DFT results

Compound, Space group, Case, Theory, Remark, Result
α-quartz SiO2, P3_221, "pair made of P substituting for Si and C substituting for O, charge +1, spin 1, about C1 symmetry, nucleus: O with 2 Si at 1.60 to 1.62 Å, 2.79 Å from the atom with the most spin", HSE06, -, isotropic ¹⁷O HFCC -1.01 MHz; ¹⁷O anisotropic hfi parameter (A∥ − a)/2 -2.11 MHz; ¹⁷O quadrupolar coupling constant CQ -5.26 MHz; η_EFG 0.28; Voronoi atomic spin population ρ 0.026 electrons; PAW-sphere p spin population of the atom 0.021 electrons
alpha-Al2O3, -, "pair made of an O monovacancy and Cl substituting for O, charge 0, spin 1/2, about C1 symmetry, nucleus: O with 4 Al at 1.85 to 2.05 Å, 2.95 Å from the atom with the most spin", r2SCAN on HSE06 geometries, in a test radical the isotropic part was over 25% off the all-electron value, isotropic ¹⁷O HFCC -40.6 MHz; ¹⁷O anisotropic hfi parameter (A∥ − a)/2 -5.36 MHz
monoclinic HfO2, P2_1/c, "Fe substituting for Hf, charge +2, spin 3, about C1 symmetry, nucleus: O with 1 Fe at 2.04 Å and 3 Hf at 2.11 to 2.22 Å, 2.04 Å from the atom with the most spin", r2SCAN on HSE06 geometries, "a lower, rearranged state exists; in a test radical the isotropic part was over 25% off the all-electron value", isotropic ¹⁷O HFCC -12.7 MHz; ¹⁷O anisotropic hfi parameter (A∥ − a)/2 -2.95 MHz
InGaZnO4, P2/m, "pair made of a Ga monovacancy and Si substituting for Ga, Ga and Zn ordered in rows, charge -1, spin 1/2, about C1 symmetry, nucleus: O with 1 Ga at 1.89 Å and 1 Zn at 2.00 Å, with the most spin", PBEsol on HSE06 geometries, this charge is never the stable one, isotropic ¹⁷O HFCC -20.5 MHz; ¹⁷O anisotropic hfi parameter (A∥ − a)/2 -74.0 MHz; ¹⁷O quadrupolar coupling constant CQ -7.06 MHz; Voronoi atomic spin population ρ 0.495 electrons
wurtzite ZnO, P63mc, "N on O's site next to interstitial H, charge +1, spin 1/2, about Cs symmetry, nucleus: O with 4 Zn at 1.91 to 2.00 Å, 3.23 Å from the atom with the most spin, mean of 2 alike", PBEsol on HSE06 geometries, -, isotropic ¹⁷O HFCC -1.31 MHz; ¹⁷O anisotropic hfi parameter (A∥ − a)/2 -5.05 MHz; ¹⁷O quadrupolar coupling constant CQ -0.72 MHz; Voronoi atomic spin population ρ 0.029 electrons